First-principles data

Task: estimate the CCSD(T)//ωB97X-D3(BJ) result for gaseous OsI3 (name: osmium triiodide) (remark: not checked against measurements).
Answer: vertical IE 8.18 eV, IE_ad 7.89 eV and EA_adiab 3.22 eV